hexagonal BN, missing N atom, at the measured lattice, charge 0, spin 1/2, about Cs symmetry, nucleus: B with 2 N at 1.46 to 1.48 Å, 2.42 Å from the atom with the most spin, mean of 2 alike; HSE06 (remark: in a test radical the isotropic part was over 25% off the all-electron value); smallest-magnitude principal value of the ¹¹B hyperfine tensor: 33.8 MHz; intermediate-magnitude principal value of A(¹¹B): 37.6 MHz; principal ¹¹B hyperfine coupling constant with the largest absolute value: 70.4 MHz; core spin-polarisation contribution to the ¹¹B Fermi contact term: -11.3 MHz